Calculated properties

LiNa₂N₉ (#12) / TASK / computed Eg^dir 5.325 eV
Al₂InNP₂ (#44), 8 GPa / MN15 / computed Eg^dir 3.489 eV
AsSCl (#11) / DD-RSH-CAM / computed Eg^dir 2.231 eV
SiN₂ (#205), ε_[111] = +1%, uniaxial / r2SCAN+D3(BJ) / computed Eg^dir 6.333 eV
Co₂LuLaSi₂ (#74) / hybrid DFT (HSE06) (remark: doubtful) / computed Eg^dir 0.550 eV
GaSF (#160), 8 GPa / HSE06+D3 / computed Eg^dir 4.987 eV
HgCd₄S₃Te₂ (#160) / HISS+SOC / computed Eg^dir 0.325 eV
gallium niobate (#216) / MS2 / computed Eg^dir 5.378 eV